Computed values

PBEsol ΔSCF on r2SCAN+rVV10 geometries gives a Br atom (bonded to C of the surface; accepting an H bond from O) of reacted HBr (split into CH3Br (with CH3 from the slab, with no bond to the surface) and H (on O)) on OCH$_{3}$-functionalized α-cristobalite SiO$_{2}$(101) (4.9 groups/nm²) (adsorbed at an areal density of 0.61/nm²) (remark: its lab check passed, but had no case like this; other products may be lower) a Br 3d5/2 binding energy (referenced to the vacuum level of the adsorbate-free surface, calibrated to one measured line) of 75.45 eV.
r2SCAN ΔSCF on r2SCAN+rVV10 geometries predicts that a Br atom (bonded to Ti of the surface) of reacted SiBr4 (split into Br3Si (on Ti) and Br (on Ti)) on bare TiN (100) substrate (adsorbed at an areal density of 0.86/nm²) (remark: its lab check passed, but had no case like this; other products may be lower) has a binding energy of the Br 3d5/2 photoemission line (zero at the Fermi level, calibrated using one measured line) of 68.34 eV.
PBEsol ΔSCF on r2SCAN+rVV10 geometries predicts that a Br atom (bonded to Si of the surface) of reacted HBr (split into Br (on Si) and H (on N)) on bare β-Si3N4(10-10) (coverage 0.76 per nm²) (remark: its lab check passed, but had no case like this; other products may be lower) has a Br 3d5/2 binding energy (referenced to the vacuum level of the adsorbate-free surface, calibrated to one measured line) of 75.52 eV.
r2SCAN ΔSCF on r2SCAN+rVV10 geometries gives a Br atom (in Br3Ti; bonded to Ti, and to Ni of the surface; one of 2 alike) of reacted TiBr4 (split into Br3Ti (on Ni and Si) and Br (on Si)) on bare NiSi(010), in the setting Pnma, whose b is the shortest axis (coverage 0.89 per nm²) (remark: its lab check passed, but had no case like this; the thin slab distorts; the surface is metastable, as it has a lower form; other products may be lower) a binding energy of the Br 3d5/2 photoemission line (zero at the Fermi level, calibrated using one measured line) of 68.94 eV.
PBEsol ΔSCF on r2SCAN+rVV10 geometries gives a Br atom (in Br3Ti; bonded to Ti; one of 2 alike) of the adsorbed product of the step O-H* + TiBr4 → O-TiBr3* + HBr on hydroxylated anatase TiO$_{2}$(001) surface (4.7 terminal OH/nm²) (adsorbed at an areal density of 0.78/nm²) (remark: its lab check passed, but had no case like this; the real surface's full reconstruction is left out; the product may have lower forms) a Br 3d5/2 binding energy (referenced to the vacuum level of the adsorbate-free surface, calibrated to one measured line) of 74.00 eV.
PBEsol ΔSCF on r2SCAN+rVV10 geometries predicts that a Br atom (bonded to Ti; one of 4 alike) of intact adsorbed TiBr4 on Si(100)-(2×1), with one OH and one H on each dimer, and every OH on the same side of the row (coverage 0.85 per nm²) (remark: its lab check passed, but had no case like this; the surface is metastable, as it has a lower form; less sure, as electrons probably drifted into a level that the hole pulls down) has a Br 3d5/2 binding energy (referenced to the vacuum level of the adsorbate-free surface, calibrated to one measured line) of 73.74 eV.
r2SCAN ΔSCF on r2SCAN+rVV10 geometries gives a Br atom (bonded to H, and to Zr of the surface) of intact adsorbed HBr on OH-terminated m-ZrO$_{2}$($\bar{1}$11) (4.5 bridging OH nm⁻²) (adsorbed at an areal density of 0.75/nm²) (remark: its lab check passed, but had no case like this; at best metastable, as a reacted form is lower) a Br 3d5/2 binding energy (referenced to the vacuum level of the adsorbate-free surface, calibrated to one measured line) of 76.39 eV.